Computed values

Q: What does HSE06 on r2SCAN geometries give for an H on metal at an O vacancy holding one H (charge -1; with two electrons trapped on metals) in amorphous In-Zn-O with In:Zn = 1:2 (remark: such values missed their lab check, which had only other elements; a learned potential made the glass; most sites may ionize in a larger cell; some sites include a lasting rearrangement of the glass; most sites are probably less stable than at charge +1)?
A: The ²H nuclear quadrupole coupling constant C_Q (mean absolute value, 24 sites) is 0.054 MHz, the ²H quadrupole coupling e²qQ/h (C_Q), smallest magnitude among 24 sites is 0.031 MHz, the upper end of the range of ²H C_Q magnitudes at 24 sites is 0.087 MHz, the 1σ scatter of absolute ²H C_Q values over 24 sites is 0.013 MHz, the magnitude of the ²H quadrupole coupling constant C_Q (e²qQ/h), mean of 3 sites bonded to 2 In and 1 Zn is 0.042 MHz and the magnitude of the ²H quadrupole coupling constant C_Q (e²qQ/h), mean of 7 sites bonded to 1 In and 1 Zn is 0.051 MHz.

Q: What does DFT-r2SCAN give for an H on metal at an O vacancy holding one H (charge -1; with two electrons trapped on metals) in amorphous In-Ga-Zn oxide (In:Ga:Zn = 4:2:3) (remark: such values missed their lab check, which had only other elements; a learned potential made the glass; most sites may ionize in a larger cell; some sites include a lasting rearrangement of the glass; most sites are probably less stable than at charge +1)?
A: The ²H nuclear quadrupole coupling constant C_Q (mean absolute value, 23 sites) is 0.059 MHz, the ²H quadrupole coupling e²qQ/h (C_Q), smallest magnitude among 23 sites is 0.026 MHz, the upper end of the range of ²H C_Q magnitudes at 23 sites is 0.088 MHz, the 1σ scatter of absolute ²H C_Q values over 23 sites is 0.017 MHz, the size of the quadrupole coupling C_Q of ²H, mean over the 3 sites where it's bonded to 1 Ga is 0.077 MHz and the magnitude of the ²H quadrupole coupling constant C_Q (e²qQ/h), mean of 5 sites bonded to 1 Ga and 1 Zn is 0.064 MHz.

Q: What does LAK on r2SCAN geometries give for a hydroxyl's H at interstitial H (charge +1) in amorphous 3:2:1 indium-gallium-zinc oxide (remark: such values missed their lab check, which had only other elements; a learned potential made the glass; some sites include a lasting rearrangement of the glass)?
A: The ²H nuclear quadrupole coupling constant C_Q (mean absolute value, 32 sites) is 0.232 MHz, the ²H quadrupole coupling e²qQ/h (C_Q), smallest magnitude among 32 sites is 0.131 MHz, the upper end of the range of ²H C_Q magnitudes at 32 sites is 0.290 MHz, the 1σ scatter of absolute ²H C_Q values over 32 sites is 0.040 MHz, the ²H quadrupole coupling e²qQ/h (C_Q), average magnitude over the 3 sites with the H-bearing O bonded to 1 Ga and 1 Zn is 0.254 MHz and the mean absolute value of C_Q(H-2) over the 4 sites where its O neighbour is bonded to 2 In is 0.233 MHz.

Task: estimate the DFT-r2SCAN result for an H on metal at two interstitial H from a split H2 (charge 0) in amorphous In-Zn-O with In:Zn = 2:1 (remark: such values missed their lab check, which had only other elements; a learned potential made the glass).
Answer: ²H nuclear quadrupole coupling constant C_Q (mean absolute value, 4 sites) 0.041 MHz, ²H quadrupole coupling e²qQ/h (C_Q), smallest magnitude among 4 sites 0.031 MHz, upper end of the range of ²H C_Q magnitudes at 4 sites 0.058 MHz and 1σ scatter of absolute ²H C_Q values over 4 sites 0.012 MHz

Q: What does LAK on r2SCAN geometries give for an H on metal at an O vacancy holding two H (charge 0) in amorphous In-Ga-O with In:Ga = 3:1 (remark: such values missed their lab check, which had only other elements; a learned potential made the glass)?
A: The ²H nuclear quadrupole coupling constant C_Q (mean absolute value, 16 sites) is 0.072 MHz, the ²H quadrupole coupling e²qQ/h (C_Q), smallest magnitude among 16 sites is 0.033 MHz, the upper end of the range of ²H C_Q magnitudes at 16 sites is 0.110 MHz, the 1σ scatter of absolute ²H C_Q values over 16 sites is 0.022 MHz, the size of the quadrupole coupling C_Q of ²H, mean over the 6 sites where it's bonded to 2 In is 0.060 MHz and the magnitude of the ²H quadrupole coupling constant C_Q (e²qQ/h), mean of 7 sites bonded to 1 In and 1 Ga is 0.085 MHz.

Q: What does LAK on r2SCAN geometries give for an H on metal at an O vacancy holding one H (charge +1) in amorphous In-Zn-O with In:Zn = 1:1 (remark: such values missed their lab check, which had only other elements; a learned potential made the glass; some sites aren't minima in HSE06; some sites include a lasting rearrangement of the glass)?
A: The ²H nuclear quadrupole coupling constant C_Q (mean absolute value, 21 sites) is 0.048 MHz, the ²H quadrupole coupling e²qQ/h (C_Q), smallest magnitude among 21 sites is 0.026 MHz, the upper end of the range of ²H C_Q magnitudes at 21 sites is 0.073 MHz, the 1σ scatter of absolute ²H C_Q values over 21 sites is 0.013 MHz, the size of the quadrupole coupling C_Q of ²H, mean over the 5 sites where it's bonded to 2 In is 0.054 MHz and the magnitude of the ²H quadrupole coupling constant C_Q (e²qQ/h), mean of 3 sites bonded to 2 In and 1 Zn is 0.042 MHz.

Q: What does HSE06 on r2SCAN geometries give for an H on metal at an O vacancy holding one H (charge -1; with two electrons trapped on metals) in amorphous In-Zn-O with In:Zn = 1:5 (remark: such values missed their lab check, which had only other elements; a learned potential made the glass; most sites may ionize in a larger cell; some sites include a lasting rearrangement of the glass; most sites are probably less stable than at charge +1)?
A: The ²H nuclear quadrupole coupling constant C_Q (mean absolute value, 19 sites) is 0.057 MHz, the ²H quadrupole coupling e²qQ/h (C_Q), smallest magnitude among 19 sites is 0.032 MHz, the upper end of the range of ²H C_Q magnitudes at 19 sites is 0.091 MHz, the 1σ scatter of absolute ²H C_Q values over 19 sites is 0.018 MHz, the size of the quadrupole coupling C_Q of ²H, mean over the 7 sites where it's bonded to 2 Zn is 0.070 MHz and the size of the quadrupole coupling C_Q of ²H, mean over the 7 sites where it's bonded to 3 Zn is 0.051 MHz.

Q: What does DFT-r2SCAN give for an H on metal at an O vacancy holding two H (charge +2) in amorphous In-Ga-Zn oxide (In:Ga:Zn = 1:4:1) (remark: such values missed their lab check, which had only other elements; a learned potential made the glass; some sites aren't minima in HSE06; some sites include a lasting rearrangement of the glass)?
A: The ²H nuclear quadrupole coupling constant C_Q (mean absolute value, 9 sites) is 0.071 MHz, the ²H quadrupole coupling e²qQ/h (C_Q), smallest magnitude among 9 sites is 0.041 MHz, the upper end of the range of ²H C_Q magnitudes at 9 sites is 0.100 MHz, the 1σ scatter of absolute ²H C_Q values over 9 sites is 0.018 MHz, the size of the quadrupole coupling C_Q of ²H, mean over the 3 sites where it's bonded to 1 Ga is 0.075 MHz and the size of the quadrupole coupling C_Q of ²H, mean over the 3 sites where it's bonded to 2 Ga is 0.088 MHz.

Q: What does LAK on r2SCAN geometries give for an H on metal at an O vacancy holding two H (charge 0) in amorphous Ga-Zn-O with Ga:Zn = 2:1 (remark: such values missed their lab check, which had only other elements; a learned potential made the glass)?
A: The magnitude of the ²H quadrupole coupling constant C_Q (e²qQ/h), mean of 7 sites bonded to 1 Ga and 1 Zn is 0.074 MHz.

Q: What does LAK on r2SCAN geometries give for an H on metal at an O vacancy holding one H (charge -1; with two electrons trapped on metals) in amorphous 1:2:1 indium-gallium-zinc oxide (remark: such values missed their lab check, which had only other elements; a learned potential made the glass; some sites may ionize in a larger cell; some sites aren't minima in HSE06; some sites include a lasting rearrangement of the glass; most sites are probably less stable than at charge +1)?
A: The ²H nuclear quadrupole coupling constant C_Q (mean absolute value, 28 sites) is 0.071 MHz, the ²H quadrupole coupling e²qQ/h (C_Q), smallest magnitude among 28 sites is 0.030 MHz, the upper end of the range of ²H C_Q magnitudes at 28 sites is 0.092 MHz, the 1σ scatter of absolute ²H C_Q values over 28 sites is 0.016 MHz, the size of the quadrupole coupling C_Q of ²H, mean over the 4 sites where it's bonded to 1 Ga is 0.081 MHz and the size of the quadrupole coupling C_Q of ²H, mean over the 5 sites where it's bonded to 2 Ga is 0.081 MHz.

Q: What does DFT-r2SCAN give for an H on metal at an O vacancy holding one H (charge +1) in amorphous In-Ga-Zn oxide (In:Ga:Zn = 1:1:4) (remark: such values missed their lab check, which had only other elements; a learned potential made the glass; some sites include a lasting rearrangement of the glass)?
A: The ²H nuclear quadrupole coupling constant C_Q (mean absolute value, 18 sites) is 0.052 MHz, the ²H quadrupole coupling e²qQ/h (C_Q), smallest magnitude among 18 sites is 0.035 MHz, the upper end of the range of ²H C_Q magnitudes at 18 sites is 0.096 MHz, the 1σ scatter of absolute ²H C_Q values over 18 sites is 0.016 MHz, the magnitude of the ²H quadrupole coupling constant C_Q (e²qQ/h), mean of 6 sites bonded to 1 Ga and 1 Zn is 0.063 MHz and the size of the quadrupole coupling C_Q of ²H, mean over the 3 sites where it's bonded to 2 Zn is 0.047 MHz.

Q: What does HSE06 on r2SCAN geometries give for a hydroxyl's H at interstitial H (charge +1) in amorphous In-Ga-Zn oxide (In:Ga:Zn = 1:1:2) (remark: such values missed their lab check, which had only other elements; a learned potential made the glass; some sites include a lasting rearrangement of the glass)?
A: The ²H nuclear quadrupole coupling constant C_Q (mean absolute value, 34 sites) is 0.238 MHz, the ²H quadrupole coupling e²qQ/h (C_Q), smallest magnitude among 34 sites is 0.147 MHz, the upper end of the range of ²H C_Q magnitudes at 34 sites is 0.309 MHz, the 1σ scatter of absolute ²H C_Q values over 34 sites is 0.049 MHz and the ²H quadrupole coupling e²qQ/h (C_Q), average magnitude over the 7 sites with the H-bearing O bonded to 2 In and 1 Zn is 0.249 MHz.

Q: What does DFT-r2SCAN give for an H on metal at an O vacancy holding one H (charge +1) in amorphous Ga-Zn-O with Ga:Zn = 5:1 (remark: such values missed their lab check, which had only other elements; a learned potential made the glass; some sites include a lasting rearrangement of the glass)?
A: The magnitude of the ²H quadrupole coupling constant C_Q (e²qQ/h), mean of 3 sites bonded to 1 Ga and 1 Zn is 0.081 MHz.